First-principles data

hybrid DFT (HSE06) gives a (100)-oriented SrCa2Zn2 surface (space group Cmmm) (8.8 Å film) a work function of 2.77 eV.
DFT (PBEsol) gives the (110) surface of Sc2NiAl (space group P4/mmm) (4.5 Å film) a work function of 3.55 eV.
DFT (PBEsol) predicts that the (10-10) surface of Nb2Mn3Al (space group P63/mmc) (12.5 Å film) has a work function of 4.33 eV.
BEEF-vdW predicts that a 2D form of Pd5BiSe2 has a work function of 4.96 eV.
hybrid DFT (HSE06) predicts that a (001)-oriented TaPt2 surface (space group I4/mmm) (12.6 Å film) has a work function of 5.55 eV.
WC gives a (110)-oriented PdAu8 surface (space group I4/mmm) (18.2 Å film) a work function of 5.09 eV.
vdW-DF2 predicts that a (100)-oriented ScCo2BSi surface (space group I4mm) (7.2 Å film) has a work function of 4.13 eV.
r2SCAN+SOC predicts that a (10-10)-oriented Sc2AuAl3 surface (space group P63/mmc) (4.6 Å film) has a work function of 3.64 eV.
r2SCAN+SOC gives a (001)-oriented WPd4 surface (space group I4/m) (3.8 Å film) a work function of 5.01 eV.
DFT (r2SCAN) gives a (010)-oriented TaNbNi surface (space group Fddd) (6.3 Å film) a work function of 4.28 eV.
SG4 gives the (110) surface of NiAlGe (space group F-43m) (5.9 Å film) a work function of 4.55 eV.
v2-sregTM predicts that a (100) film of Sc2Se (about 7 Å thick, with Lu for the outermost Sc) has a work function of 3.46 eV.